Simulation summary

| Formula | Space group | Functional | Result |
|---|---|---|---|
| CuPtCl5 (copper platinum chloride) | C2/c | r2SCAN+rVV10 | Cu local moment 0.24 μ_B |
| Mo2Fe3Ge (molybdenum iron germanide) | R-3m | DFT-r2SCAN | Mo local moment 0.06 μ_B; Fe local moment 2.63 μ_B; Ge local moment -0.06 μ_B |
| PbMn2F8 (lead manganese fluoride) | I-42m | r2SCAN+U | Mn local moment 3.28 μ_B |
| Ca2AmSbO6 | Pc | DFT-r2SCAN | Am local moment 5.39 μ_B |
| Co2Fe3Cr(PO4)6 | R3 | r2SCAN+U | Cr local moment 1.54 μ_B |
| Ta-V-Fe compound Ta6VFe | I4/mmm | DFT-r2SCAN | V local moment 1.04 μ_B |
| Y-Pt compound Y4Pt | I-42d | DFT-r2SCAN | Y local moment 0.08 μ_B |
| Mn2Co4GaAl | P4/mmm | DFT-r2SCAN | Co local moment 0.88 μ_B; Ga local moment -0.08 μ_B; Al local moment -0.10 μ_B |
| VMnAs2 (vanadium manganese arsenide) | Pnnm | DFT-r2SCAN | V local moment 1.75 μ_B; Mn local moment 3.70 μ_B; As local moment -0.15 μ_B |
| KNaPuBr6 (potassium sodium plutonium bromide) | P-31c | r2SCAN+U | Pu local moment 4.03 μ_B; Br local moment -0.04 μ_B |
| K4Ac3CdO8 (potassium actinium cadmium oxide) | C2/m | DFT-r2SCAN | Cd local moment 0.03 μ_B |
| Fe2Co3Ir4 | C2/m | DFT-r2SCAN | Fe local moment 3.16 μ_B |
| YTiAs (yttrium titanium arsenide) | P4/nmm | DFT-r2SCAN | Y local moment 0.17 μ_B; Ti local moment 0.11 μ_B |
| Fe-Ni-Pt compound Fe2Ni5Pt2 | C2/m | DFT-r2SCAN | Fe local moment 3.14 μ_B; Pt local moment 0.32 μ_B |
| Cs4LaCe3S8 (cesium lanthanum cerium sulfide) | R-3m | r2SCAN+rVV10 | Ce local moment 0.99 μ_B |
| Ta-Co-Ni compound TaCo2Ni | P4/mmm | DFT-r2SCAN | Ta local moment -0.20 μ_B; Co local moment 0.64 μ_B; Ni local moment 0.11 μ_B |